MoGeSi (space group P4/nmm), (100) surface, 5.1 Å film; HISS; theoretical energy band gap 0.00 eV
MgCd7SSe7 (space group P3m1), Ga substituting for Cd (site 6 of 7), 1 in 21; HSE06 (remark: doubtful: the k-mesh, or the interpolation on it, may be too coarse); theoretical max. energy gap near E$_F$ 0.954 eV